DFT results

When MgCdSn2O6 in R3 (+1.5% uniaxial strain along [0001]) is calculated with PBE, the mh* (harmonic average over directions) is 2.212 m₀.
We ran PBE on MgCdS2 in R-3m (+1.5% biaxial strain in the (0001) plane, other dimensions held) and found that its mh* (harmonic average over directions) is 0.710 m₀, its E_strain is 4.123 meV atom⁻¹ and its direction-averaged in-plane stress σip (positive for tension) is 2.441 GPa.